Relaxed structures from a DFT study of these cases:
- tetrakis(dimethylamido)hafnium adsorbed on a full inhibitor layer of FC6H4NH2 (bound by FC6H4NH2 + OH* → C6H5NF* + H2O; 3.3 per nm²) on amorphous HfO2 with 6.7 OH per nm²
- the reaction Hf(NMe2)4 → HfC8H24N4(H)* (in which the surface's O-H bond parts, with what it took from the surface in brackets; Hf(NMe2)4 = tetrakis(dimethylamido)hafnium) at a full inhibitor layer of FC6H4NH2 (bound by FC6H4NH2 + OH* → C6H5NF* + H2O; 3.3 per nm²) on amorphous HfO2 with 6.7 OH per nm²
- the reaction O-H* + Hf(NMe2)4 → O-Hf(NMe2)3* + HNMe2 (Hf(NMe2)4 = tetrakis(dimethylamido)hafnium) at a full inhibitor layer of FC6H4NH2 (bound by FC6H4NH2 + OH* → C6H5NF* + H2O; 3.3 per nm²) on amorphous HfO2 with 6.7 OH per nm²
- the reaction [C6H4FN]H* + Hf(NMe2)4 → [C6H4FN]Hf(NMe2)3* + HNMe2 (Hf(NMe2)4 = tetrakis(dimethylamido)hafnium) at a full inhibitor layer of FC6H4NH2 (bound by FC6H4NH2 + OH* → C6H5NF* + H2O; 3.3 per nm²) on amorphous HfO2 with 6.7 OH per nm²
- tetrakis(dimethylamido)hafnium adsorbed on a full inhibitor layer of FC6H4NH2 (bound by FC6H4NH2 + OH* → C6H5NF* + H2O; 3.3 per nm²), less one molecule per cell, on amorphous HfO2 with 6.7 OH per nm²
- the reaction Hf(NMe2)4 → HfC8H24N4(H)* (in which the surface's O-H bond parts, with what it took from the surface in brackets; Hf(NMe2)4 = tetrakis(dimethylamido)hafnium) at a full inhibitor layer of FC6H4NH2 (bound by FC6H4NH2 + OH* → C6H5NF* + H2O; 3.3 per nm²), less one molecule per cell, on amorphous HfO2 with 6.7 OH per nm²
- the reaction O-H* + Hf(NMe2)4 → O-Hf(NMe2)3* + HNMe2 (Hf(NMe2)4 = tetrakis(dimethylamido)hafnium) at a full inhibitor layer of FC6H4NH2 (bound by FC6H4NH2 + OH* → C6H5NF* + H2O; 3.3 per nm²), less one molecule per cell, on amorphous HfO2 with 6.7 OH per nm²
- the reaction [C6H4FN]H* + Hf(NMe2)4 → [C6H4FN]Hf(NMe2)3* + HNMe2 (Hf(NMe2)4 = tetrakis(dimethylamido)hafnium) at a full inhibitor layer of FC6H4NH2 (bound by FC6H4NH2 + OH* → C6H5NF* + H2O; 3.3 per nm²), less one molecule per cell, on amorphous HfO2 with 6.7 OH per nm²

They can include metastable forms and reference structures, such as a clean host or a free molecule. Learned potentials proposed many of the starting structures, and made any amorphous part.

A slab (C26F3H50Hf29N7O60), relaxed in r2SCAN+rVV10 with the first 49 atoms held:
175
Lattice="11.0452 0 0 -0.3012 10.8186 0 0 0 32.5" pbc="T T F"
H 3.936 6.808 6
O 4.147 7.473 6.655
H 0.503 1.544 7.021
H 2.618 3.776 7.005
O 1.034 0.885 7.479
O 1.971 3.436 7.627
H 6.892 8.544 7.691
O 1.544 9.102 7.869
O 9.528 8.735 8.066
Hf 3.057 7.979 8.209
H 4.377 10.627 8.22
O 2.018 6.307 8.3
O 4.565 9.685 8.312
O 6.901 8.257 8.61
Hf -0.088 9.996 8.559
O 10.165 4.413 8.75
Hf 2.333 1.742 8.914
O 4.261 1.958 8.916
Hf 1.026 4.792 8.981
H 6.879 6.044 8.958
O 9.872 0.572 9.287
O 6.962 5.309 9.578
O 7.571 2.533 9.751
Hf 8.725 8.243 9.782
O 1.72 0.124 9.932
Hf 5.617 9.168 10.042
O 1.548 3.061 10.13
Hf 8.717 4.309 10.109
O 3.958 7.954 10.117
Hf 5.618 2.347 10.356
O 9.403 6.454 10.389
O 10.53 9.066 10.431
O 5.564 0.263 10.567
Hf 8.797 1.012 10.78
O 7.66 9.826 10.836
O 0.983 5.385 10.872
O 5.046 4.194 10.951
O 6.887 7.56 10.973
O 9.74 2.813 11.216
Hf 6.206 5.764 11.69
O 1.466 8.172 11.661
Hf 0.733 10.249 11.7
Hf -0.152 6.857 11.828
Hf 0.517 3.438 11.92
O 7.726 4.499 11.956
O 4.279 2.079 12.061
O 6.846 1.814 12.203
Hf 3.387 7.977 12.179
O 5.192 9.052 12.168
O 9.971 0.19 12.26
O 4.174 6.151 12.34
O 1.001 1.499 12.375
O 10.274 5.044 12.61
O 2.783 10.208 12.591
Hf 5.146 0.326 12.658
Hf 4.031 3.977 12.799
O 9.398 8.12 12.828
Hf 7.371 8.681 12.759
O 2.036 4.094 13.159
O 6.774 6.854 13.45
O 6.716 10.465 13.465
Hf 7.398 3.17 13.592
O 5.79 4.365 13.6
O 0.43 9.907 13.74
O 0.422 6.844 13.913
Hf 10.751 1.066 14.003
O -0.055 3.142 14.239
O 8.818 1.763 14.329
O 3.024 8.117 14.251
O 3.815 2.722 14.488
O 4.5 0.075 14.598
Hf 10.282 5.12 14.592
Hf 2.262 10.095 14.742
Hf 10.125 8.605 14.767
O 8.29 4.676 14.892
O 7.817 8.696 14.936
O 6.442 1.898 14.981
Hf 7.799 0.193 15.138
O 1.522 1.208 15.118
Hf 1.935 3.313 15.104
O 3.297 5.231 15.185
Hf 7.428 6.552 15.324
Hf 1.929 6.824 15.354
O 9.528 10.508 15.365
O 9.49 6.804 15.541
Hf 4.64 1.671 15.928
O 0.827 5.007 15.852
O 0.986 8.612 15.857
O 5.91 5.908 16.433
O 3.335 0.041 16.697
O 3.103 3.108 16.865
H 6.474 3.426 16.93
Hf 4.249 4.95 16.902
N 6.475 0.117 16.959
H 8.279 2.078 16.97
O 5.546 3.253 17.123
H 2.564 0.34 17.189
O 2.995 6.726 17.206
H 5.6 10.127 17.186
N 7.736 7.423 17.647
H 7.127 8.233 17.708
C 8.067 1.649 17.95
H 2.93 7.412 17.877
C 7.108 0.625 18.091
H 8.774 9.849 18.129
H 1.026 1.501 18.216
H 7.277 6.67 18.156
C 9.029 7.715 18.16
H 9.59 5.646 18.27
C 9.453 9.028 18.321
C 9.914 6.67 18.418
H 2.941 2.765 18.47
C 10.758 9.304 18.713
H 0.756 3.134 18.81
C 0.17 6.93 18.812
H 0.059 10.323 18.812
H 9.47 2.959 18.93
C 0.565 8.248 18.934
C 8.745 2.162 19.047
H 0.869 6.126 19.007
H 4.383 1.272 19.12
C 1.167 2.159 19.083
H 2.946 0.238 19.151
N 3.978 5.036 19.286
H 3.26 5.762 19.289
F 1.871 8.513 19.252
C 6.859 0.15 19.39
N 2.601 2.351 19.374
H 5.821 10.182 19.522
C 3.406 1.126 19.588
H 6.294 3.809 19.613
C 5.172 5.637 19.762
H 0.619 1.774 19.939
C 6.327 4.851 19.915
H 4.378 7.626 20.004
C 5.247 6.987 20.134
C 8.474 1.652 20.303
C 7.539 0.652 20.492
C 7.482 5.37 20.48
H 8.358 4.75 20.632
H 3.558 0.937 20.651
C 6.403 7.517 20.705
C 7.497 6.698 20.882
H 6.457 8.55 21.023
Hf 2.967 3.784 21.093
H 1.558 0.489 21.187
H 10.58 5.633 21.153
F 9.134 2.155 21.375
N 1.587 5.238 21.425
H 1.241 7.322 21.369
H 7.352 0.277 21.491
H -0.059 3.925 21.458
H 2.939 6.858 21.532
F 8.608 7.201 21.462
C 0.19 4.956 21.714
C 1.92 6.592 21.827
H 5.185 1.942 21.861
C 1.47 0.961 22.163
N 2.026 2.294 22.195
H 6.52 3.028 22.26
N 4.604 3.92 22.283
H 0.402 0.961 22.431
C 5.472 2.785 22.497
H -0.037 5.1 22.781
H 1.976 0.299 22.885
H 6.014 5.358 22.915
H 1.842 6.72 22.918
H 4.332 5.896 22.954
C 4.984 5.036 23.118
H 5.441 2.439 23.542
C 1.919 2.786 23.566
H 2.258 3.823 23.658
H 0.876 2.758 23.915
H 4.925 4.774 24.186
H 2.522 2.184 24.263

A slab (C26F3H50Hf29N7O60), relaxed in r2SCAN+rVV10 with the first 49 atoms held:
175
Lattice="11.0452 0 0 -0.3012 10.8186 0 0 0 32.5" pbc="T T F"
H 3.936 6.808 6
O 4.147 7.473 6.655
H 0.503 1.544 7.021
H 2.618 3.776 7.005
O 1.034 0.885 7.479
O 1.971 3.436 7.627
H 6.892 8.544 7.691
O 1.544 9.102 7.869
O 9.528 8.735 8.066
Hf 3.057 7.979 8.209
H 4.377 10.627 8.22
O 2.018 6.307 8.3
O 4.565 9.685 8.312
O 6.901 8.257 8.61
Hf -0.088 9.996 8.559
O 10.165 4.413 8.75
Hf 2.333 1.742 8.914
O 4.261 1.958 8.916
Hf 1.026 4.792 8.981
H 6.879 6.044 8.958
O 9.872 0.572 9.287
O 6.962 5.309 9.578
O 7.571 2.533 9.751
Hf 8.725 8.243 9.782
O 1.72 0.124 9.932
Hf 5.617 9.168 10.042
O 1.548 3.061 10.13
Hf 8.717 4.309 10.109
O 3.958 7.954 10.117
Hf 5.618 2.347 10.356
O 9.403 6.454 10.389
O 10.53 9.066 10.431
O 5.564 0.263 10.567
Hf 8.797 1.012 10.78
O 7.66 9.826 10.836
O 0.983 5.385 10.872
O 5.046 4.194 10.951
O 6.887 7.56 10.973
O 9.74 2.813 11.216
Hf 6.206 5.764 11.69
O 1.466 8.172 11.661
Hf 0.733 10.249 11.7
Hf -0.152 6.857 11.828
Hf 0.517 3.438 11.92
O 7.726 4.499 11.956
O 4.279 2.079 12.061
O 6.846 1.814 12.203
Hf 3.387 7.977 12.179
O 5.192 9.052 12.168
O 9.975 0.19 12.252
O 4.178 6.152 12.34
O 1.005 1.499 12.37
O 10.275 5.046 12.612
O 2.784 10.207 12.585
Hf 5.128 0.322 12.658
Hf 4.035 3.976 12.802
O 9.399 8.119 12.834
Hf 7.372 8.675 12.76
O 2.041 4.093 13.152
O 6.789 6.847 13.452
O 6.71 10.459 13.464
Hf 7.4 3.173 13.584
O 5.792 4.369 13.604
O 0.431 9.906 13.739
O 0.42 6.847 13.913
Hf 10.749 1.071 13.993
O -0.048 3.143 14.23
O 8.82 1.78 14.313
O 3.028 8.121 14.251
O 3.823 2.722 14.492
O 4.476 0.089 14.599
Hf 10.284 5.119 14.595
Hf 10.128 8.604 14.772
Hf 2.25 10.101 14.76
O 8.291 4.683 14.895
O 7.825 8.683 14.949
O 6.448 1.897 14.983
Hf 7.785 0.214 15.124
O 1.522 1.207 15.117
Hf 1.944 3.307 15.092
O 3.299 5.245 15.17
Hf 7.45 6.563 15.333
Hf 1.93 6.822 15.345
O 9.522 10.52 15.33
O 9.514 6.804 15.569
O 0.836 4.998 15.84
Hf 4.637 1.66 15.95
O 1 8.62 15.855
O 5.902 5.969 16.424
O 3.351 0.03 16.733
H 6.49 3.461 16.758
N 6.36 0.014 16.859
O 3.113 3.105 16.865
Hf 4.281 4.957 16.878
H 5.484 9.998 16.949
O 5.588 3.281 17.046
H 8.055 2.004 17.172
O 2.926 6.693 17.234
H 2.642 0.258 17.342
H 8.806 9.692 17.363
N 7.772 7.299 17.74
H 7.064 8.027 17.788
H 2.902 7.427 17.855
C 7.073 0.269 18.027
C 7.972 1.354 18.042
C 9.432 9.049 17.957
H -0.03 10.488 18.053
H 0.079 4.005 18.181
H 0.635 1.679 18.302
H 2.359 3.194 18.295
H 7.4 6.508 18.26
C 9.005 7.765 18.266
C 10.668 9.516 18.37
H 1.242 5.192 18.724
C 0.764 4.252 19
C 9.823 6.946 19.032
C 0.41 8.686 19.136
C 8.733 1.644 19.164
C 1.149 1.885 19.249
H 9.412 2.486 19.169
N 1.783 3.208 19.179
N 4.171 5.096 19.2
H 5.982 9.469 19.21
C 6.681 10.301 19.188
H 4.001 1.924 19.336
H 3.597 5.933 19.284
H 9.499 5.945 19.286
H 1.898 1.109 19.424
H 6.299 3.499 19.38
C 0 7.418 19.494
F 1.645 9.114 19.521
H 5.666 1.576 19.747
C 5.411 5.404 19.823
H 0.19 4.376 19.924
C 6.43 4.442 19.891
H 0.435 1.85 20.069
H 0.621 6.809 20.132
C 4.65 1.579 20.157
C 8.6 0.85 20.286
C 7.437 10.589 20.314
H 4.376 0.535 20.379
C 5.643 6.64 20.445
H 4.883 7.411 20.391
C 7.586 4.672 20.625
H 8.353 3.912 20.713
H 2.612 7.042 20.758
Hf 3.083 3.762 20.956
C 6.798 6.882 21.178
H 7.361 9.994 21.214
N 4.542 2.444 21.312
C 7.746 5.882 21.275
F 9.329 1.143 21.389
H 6.96 7.824 21.684
C 2.711 6.837 21.827
H 6.507 2.18 22.012
F 8.87 6.098 21.994
N 3.084 5.47 22.075
H 0.749 0.953 22.202
H 2.523 0.956 22.191
N 1.666 2.874 22.156
H 10.606 3.174 22.246
H 3.457 7.542 22.224
H 1.748 7.099 22.297
C 5.466 2.106 22.36
H 0.549 4.637 22.434
C 1.643 1.483 22.565
H 5.312 1.076 22.717
C 0.5 3.569 22.665
H 5.348 2.781 23.208
C 3.355 5.267 23.488
H 1.638 1.394 23.663
H 3.575 4.217 23.697
H 0.419 3.468 23.758
H 4.217 5.866 23.817
H 2.493 5.546 24.112

A slab (C26F3H50Hf29N7O60), relaxed in r2SCAN+rVV10 with the first 49 atoms held:
175
Lattice="11.0452 0 0 -0.3012 10.8186 0 0 0 32.5" pbc="T T F"
H 3.936 6.808 6
O 4.147 7.473 6.655
H 0.503 1.544 7.021
H 2.618 3.776 7.005
O 1.034 0.885 7.479
O 1.971 3.436 7.627
H 6.892 8.544 7.691
O 1.544 9.102 7.869
O 9.528 8.735 8.066
Hf 3.057 7.979 8.209
H 4.377 10.627 8.22
O 2.018 6.307 8.3
O 4.565 9.685 8.312
O 6.901 8.257 8.61
Hf -0.088 9.996 8.559
O 10.165 4.413 8.75
Hf 2.333 1.742 8.914
O 4.261 1.958 8.916
Hf 1.026 4.792 8.981
H 6.879 6.044 8.958
O 9.872 0.572 9.287
O 6.962 5.309 9.578
O 7.571 2.533 9.751
Hf 8.725 8.243 9.782
O 1.72 0.124 9.932
Hf 5.617 9.168 10.042
O 1.548 3.061 10.13
Hf 8.717 4.309 10.109
O 3.958 7.954 10.117
Hf 5.618 2.347 10.356
O 9.403 6.454 10.389
O 10.53 9.066 10.431
O 5.564 0.263 10.567
Hf 8.797 1.012 10.78
O 7.66 9.826 10.836
O 0.983 5.385 10.872
O 5.046 4.194 10.951
O 6.887 7.56 10.973
O 9.74 2.813 11.216
Hf 6.206 5.764 11.69
O 1.466 8.172 11.661
Hf 0.733 10.249 11.7
Hf -0.152 6.857 11.828
Hf 0.517 3.438 11.92
O 7.726 4.499 11.956
O 4.279 2.079 12.061
O 6.846 1.814 12.203
Hf 3.387 7.977 12.179
O 5.192 9.052 12.168
O 9.951 0.188 12.264
O 0.99 1.493 12.36
O 4.185 6.144 12.352
Hf 5.145 0.317 12.65
O 10.273 5.046 12.605
O 2.777 10.2 12.565
Hf 4.051 3.968 12.825
O 9.398 8.121 12.826
Hf 7.377 8.685 12.761
O 2.052 4.073 13.147
O 6.801 6.854 13.448
O 6.703 10.45 13.52
Hf 7.419 3.168 13.587
O 5.804 4.345 13.627
O 0.419 9.915 13.729
O 0.424 6.852 13.9
Hf 10.74 1.066 13.992
O -0.053 3.149 14.195
O 3.032 8.124 14.243
O 8.827 1.774 14.339
O 4.451 0.092 14.563
O 3.811 2.729 14.573
Hf 10.284 5.132 14.588
Hf 2.23 10.1 14.746
Hf 10.143 8.606 14.764
O 8.294 4.698 14.881
O 6.468 1.87 15.002
O 7.854 8.683 14.953
O 1.508 1.219 15.087
Hf 1.897 3.314 15.062
Hf 7.817 0.206 15.182
O 3.283 5.216 15.177
Hf 7.491 6.596 15.327
Hf 1.944 6.821 15.346
O 9.542 10.511 15.376
O 9.546 6.813 15.568
O 0.842 5.004 15.809
O 0.994 8.634 15.83
Hf 4.673 1.592 15.949
H 5.486 9.905 16.177
O 5.925 6.081 16.398
H 6.462 3.426 16.615
O 3.3 0.036 16.694
N 5.914 10.656 16.728
O 3.056 3.057 16.94
Hf 4.354 5.061 16.876
O 5.569 3.312 16.962
H 0.176 2.51 17.143
O 2.994 6.774 17.154
H 2.594 0.248 17.313
H 10.163 3.904 17.428
H 9.277 1.082 17.608
H 5.23 8.241 17.662
H 9.432 9.35 17.736
H 2.683 2.895 17.813
N 7.876 7.199 17.802
C 10.831 3.187 17.933
H 2.959 7.374 17.904
H 7.344 8.06 17.913
H 8.281 2.508 17.977
C 5.7 10.305 18.075
H 7.319 6.473 18.245
C 9.88 8.5 18.244
H 0.619 3.779 18.323
C 8.995 1.788 18.418
C 9.162 7.316 18.389
C 5.344 8.996 18.438
H 0.712 9.503 18.598
C 0.132 8.599 18.728
H 6.253 1.486 18.828
N 10.151 2.454 18.965
H 6.376 3.672 19.031
N 4.187 5.211 19.003
C 9.741 6.232 19.042
C 6.052 0.453 19.086
H 8.466 1.219 19.182
H 9.184 5.309 19.175
H 3.395 5.766 19.308
H 3.318 1.661 19.351
C 0.681 7.503 19.359
C -0.008 6.32 19.534
F 1.967 7.585 19.813
C 5.116 8.648 19.764
H 2.429 3.098 19.944
C 6.035 3.974 20.012
H 4.861 7.631 20.04
C 4.897 4.795 20.115
H 0.444 5.485 20.061
C 2.801 2.101 20.223
H 9.935 10.452 20.174
H 2.437 10.257 20.283
C 5.822 0.119 20.415
N 1.735 1.254 20.712
C 5.221 9.627 20.735
H 8.285 10.165 20.731
Hf 10.929 2.083 20.86
H 3.581 2.27 20.981
H 7.546 2.837 21.051
C 6.695 3.505 21.141
C 9.303 10.404 21.073
C 1.929 10.772 21.113
H 5.852 0.875 21.19
C 4.498 5.178 21.411
H 3.64 5.832 21.522
H 1.11 10.135 21.455
H 9.109 4.323 21.646
H 9.67 9.555 21.668
N 9.662 0.84 21.799
H 2.96 0.034 21.93
N 0.086 3.797 21.943
F 4.995 9.3 22.025
H 10.157 5.677 22.07
C 9.969 4.609 22.258
C 6.247 3.887 22.393
H 2.121 3.632 22.461
C 5.163 4.731 22.543
H 1.486 5.287 22.481
C 1.243 4.235 22.698
H 7.816 0.628 22.799
C 8.874 0.836 23.01
H 9.675 4.508 23.312
H 8.932 1.805 23.506
F 6.895 3.439 23.496
H 4.843 5.028 23.534
H 9.224 0.066 23.711
H 1.066 4.166 23.781

A slab (C26F3H50Hf29N7O60), relaxed in r2SCAN+rVV10 with the first 49 atoms held:
175
Lattice="11.0452 0 0 -0.3012 10.8186 0 0 0 32.5" pbc="T T F"
H 3.936 6.808 6
O 4.147 7.473 6.655
H 0.503 1.544 7.021
H 2.618 3.776 7.005
O 1.034 0.885 7.479
O 1.971 3.436 7.627
H 6.892 8.544 7.691
O 1.544 9.102 7.869
O 9.528 8.735 8.066
Hf 3.057 7.979 8.209
H 4.377 10.627 8.22
O 2.018 6.307 8.3
O 4.565 9.685 8.312
O 6.901 8.257 8.61
Hf -0.088 9.996 8.559
O 10.165 4.413 8.75
Hf 2.333 1.742 8.914
O 4.261 1.958 8.916
Hf 1.026 4.792 8.981
H 6.879 6.044 8.958
O 9.872 0.572 9.287
O 6.962 5.309 9.578
O 7.571 2.533 9.751
Hf 8.725 8.243 9.782
O 1.72 0.124 9.932
Hf 5.617 9.168 10.042
O 1.548 3.061 10.13
Hf 8.717 4.309 10.109
O 3.958 7.954 10.117
Hf 5.618 2.347 10.356
O 9.403 6.454 10.389
O 10.53 9.066 10.431
O 5.564 0.263 10.567
Hf 8.797 1.012 10.78
O 7.66 9.826 10.836
O 0.983 5.385 10.872
O 5.046 4.194 10.951
O 6.887 7.56 10.973
O 9.74 2.813 11.216
Hf 6.206 5.764 11.69
O 1.466 8.172 11.661
Hf 0.733 10.249 11.7
Hf -0.152 6.857 11.828
Hf 0.517 3.438 11.92
O 7.726 4.499 11.956
O 4.279 2.079 12.061
O 6.846 1.814 12.203
Hf 3.387 7.977 12.179
O 5.192 9.052 12.168
O 9.956 0.19 12.263
O 0.995 1.495 12.361
O 4.185 6.145 12.351
Hf 5.146 0.318 12.645
O 10.273 5.046 12.605
O 2.777 10.194 12.564
Hf 4.05 3.967 12.822
O 9.402 8.12 12.831
Hf 7.383 8.684 12.758
O 2.052 4.077 13.147
O 6.801 6.856 13.449
O 6.705 10.451 13.507
Hf 7.418 3.173 13.585
O 5.803 4.351 13.622
O 0.42 9.913 13.733
O 0.421 6.847 13.908
Hf 10.746 1.069 13.994
O -0.051 3.151 14.198
O 3.022 8.118 14.25
O 8.829 1.781 14.333
O 4.448 0.107 14.551
O 3.816 2.736 14.569
Hf 10.279 5.134 14.59
Hf 2.234 10.093 14.748
Hf 10.142 8.613 14.78
O 8.289 4.702 14.886
O 7.853 8.691 14.947
O 6.467 1.873 14.994
O 1.518 1.223 15.092
Hf 1.902 3.317 15.062
Hf 7.818 0.207 15.163
O 3.271 5.218 15.19
Hf 7.486 6.609 15.33
Hf 1.932 6.817 15.358
O 9.541 10.524 15.365
O 9.538 6.814 15.58
O 0.825 4.995 15.827
O 0.984 8.626 15.846
Hf 4.674 1.59 15.943
H 5.492 9.897 16.24
O 5.922 6.077 16.397
H 6.467 3.415 16.591
N 5.953 10.668 16.732
O 3.055 10.777 16.669
O 3.075 3.059 16.93
Hf 4.362 5.056 16.88
O 5.58 3.305 16.955
O 2.964 6.744 17.188
H 0.431 2.658 17.365
H 2.499 10.742 17.452
H 9.566 1.202 17.737
H 2.7 2.847 17.791
N 7.813 7.268 17.795
H 5.059 8.402 17.841
H 10.421 3.979 17.854
H 2.943 7.383 17.905
H 7.091 7.968 17.954
H 8.643 9.781 17.952
C 5.783 10.416 18.103
C 0.083 3.233 18.247
H 7.491 6.427 18.269
C 9.065 7.708 18.289
C 9.394 9.059 18.251
H 8.585 2.513 18.418
H -0.098 10.534 18.521
C 5.313 9.175 18.565
C 10.676 9.486 18.577
H 6.61 1.592 18.717
C 9.345 1.753 18.671
H 0.94 3.786 18.651
H 6.773 4.249 18.726
C 10.009 6.782 18.723
H 9.744 5.733 18.785
H 2.109 1.17 18.889
C 0.558 8.535 18.943
C 6.321 0.602 19.049
N 4.287 5.192 19.013
C 0.246 7.195 19.05
N 10.532 2.36 19.222
F 1.842 8.917 19.186
H 3.671 1.947 19.304
H 8.895 1.05 19.375
H 3.435 5.571 19.413
H 1.002 6.485 19.362
C 2.882 1.263 19.665
C 6.505 4.489 19.747
H 3.355 0.278 19.782
C 5.151 8.921 19.922
C 5.209 4.976 20.018
H 4.813 7.954 20.277
C 6.154 0.364 20.406
H 8.422 3.883 20.55
C 7.428 4.264 20.764
C 5.436 9.931 20.823
N 2.29 1.753 20.886
H 0.201 4.889 20.857
H 6.326 1.149 21.133
Hf 0.288 1.983 21.094
C 4.901 5.251 21.366
H 4.08 2.646 21.573
H 3.911 5.625 21.611
H 10.341 8.992 21.61
H 8.294 10.464 21.555
N 10.602 0.268 21.861
H 8.801 1.365 21.938
C 3.288 1.968 21.919
C 0.064 4.867 21.945
H 0.868 9.758 21.911
C 7.065 4.536 22.07
F 5.284 9.697 22.144
C 9.184 0.355 22.155
H 3.764 1.025 22.221
H 10.174 5.404 22.162
C -0.192 9.789 22.171
N 0.035 3.5 22.421
C 5.814 5.034 22.385
H 0.89 5.443 22.394
H 2.827 2.414 22.803
F 7.954 4.31 23.067
H 8.968 0.16 23.216
H 10.754 9.551 23.24
H 5.563 5.243 23.417
C 10.94 3.42 23.86
H 10.894 2.376 24.179
H 10.028 3.921 24.207
H 0.747 3.891 24.372

A slab (C18F3H26Hf28N3O60), relaxed in r2SCAN+rVV10 with the first 49 atoms held:
138
Lattice="11.0452 0 0 -0.3012 10.8186 0 0 0 30" pbc="T T F"
H 3.936 6.808 6
O 4.147 7.473 6.655
H 0.503 1.544 7.021
H 2.618 3.776 7.005
O 1.034 0.885 7.479
O 1.971 3.436 7.627
H 6.892 8.544 7.691
O 1.544 9.102 7.87
O 9.528 8.735 8.066
Hf 3.057 7.979 8.209
H 4.377 10.627 8.22
O 2.018 6.307 8.3
O 4.565 9.685 8.312
O 6.901 8.257 8.61
Hf -0.088 9.996 8.559
O 10.165 4.413 8.75
Hf 2.333 1.742 8.914
O 4.261 1.958 8.916
Hf 1.026 4.792 8.981
H 6.879 6.044 8.958
O 9.872 0.572 9.287
O 6.962 5.309 9.578
O 7.571 2.533 9.751
Hf 8.725 8.243 9.782
O 1.72 0.124 9.932
Hf 5.617 9.168 10.042
O 1.548 3.061 10.13
Hf 8.717 4.309 10.109
O 3.958 7.954 10.117
Hf 5.618 2.347 10.356
O 9.403 6.454 10.389
O 10.53 9.066 10.431
O 5.564 0.263 10.567
Hf 8.797 1.012 10.78
O 7.66 9.826 10.836
O 0.983 5.385 10.872
O 5.046 4.194 10.951
O 6.887 7.56 10.973
O 9.74 2.813 11.216
Hf 6.206 5.764 11.69
O 1.466 8.172 11.661
Hf 0.733 10.249 11.7
Hf -0.152 6.857 11.828
Hf 0.517 3.438 11.92
O 7.726 4.499 11.956
O 4.279 2.079 12.061
O 6.846 1.814 12.203
Hf 3.387 7.977 12.179
O 5.192 9.052 12.168
O 9.971 0.184 12.255
O 4.181 6.145 12.348
O 1.001 1.496 12.367
O 10.274 5.046 12.606
O 2.786 10.203 12.589
Hf 5.156 0.321 12.656
Hf 4.048 3.969 12.822
O 9.404 8.119 12.831
Hf 7.381 8.685 12.75
O 2.048 4.077 13.149
O 6.795 6.856 13.449
O 6.724 10.461 13.463
Hf 7.414 3.17 13.584
O 5.8 4.355 13.617
O 0.436 9.911 13.734
O 0.42 6.841 13.914
Hf 10.749 1.062 13.994
O -0.057 3.145 14.199
O 3.015 8.109 14.249
O 8.825 1.764 14.323
O 4.499 0.053 14.592
O 3.807 2.734 14.579
Hf 10.272 5.133 14.591
Hf 10.153 8.612 14.772
Hf 2.254 10.084 14.754
O 6.445 1.865 14.942
O 8.29 4.697 14.886
O 7.83 8.711 14.935
Hf 7.815 0.181 15.143
O 1.514 1.218 15.108
Hf 1.891 3.315 15.063
O 3.266 5.211 15.185
Hf 7.474 6.614 15.324
Hf 1.934 6.809 15.363
O 9.544 10.507 15.357
O 9.521 6.82 15.571
O 0.806 4.976 15.845
O 0.987 8.627 15.847
Hf 4.693 1.597 15.932
O 5.961 6.025 16.43
O 3.361 0.015 16.711
H 8.284 2.067 16.785
H 6.466 3.397 16.792
N 6.443 0.129 16.933
Hf 4.355 5.051 16.888
O 3.021 3.068 16.951
O 5.533 3.278 17.001
O 2.973 6.738 17.172
H 5.599 10.134 17.212
H 2.656 0.208 17.336
N 7.761 7.558 17.694
H 7.285 8.456 17.676
C 8.205 1.581 17.758
H 2.678 2.927 17.838
C 7.235 0.591 18.002
H 2.916 7.279 17.964
H 9.15 9.826 18.091
H 7.174 6.907 18.209
C 9.059 7.682 18.262
C 9.678 8.923 18.371
H 9.274 5.562 18.518
H 9.83 2.754 18.557
C 9.753 6.529 18.624
H 6.838 4.657 18.728
C 9.079 1.998 18.755
C -0.06 9.015 18.836
H 0.436 9.973 18.92
N 4.228 5.178 19.005
C 0.011 6.61 19.086
C 0.6 7.857 19.177
C 7.146 0.072 19.303
H 3.355 5.51 19.4
H 0.568 5.722 19.357
H 6.091 10.141 19.524
F 1.896 7.935 19.595
C 6.496 4.696 19.757
C 8.964 1.449 20.016
C 5.136 4.944 20.023
C 7.999 0.501 20.309
H 8.455 4.291 20.58
C 7.408 4.48 20.784
F 9.801 1.863 20.988
H 7.927 0.102 21.313
C 4.742 4.967 21.375
H 3.701 5.159 21.615
C 6.971 4.508 22.094
C 5.646 4.753 22.404
F 7.858 4.295 23.092
H 5.33 4.77 23.439
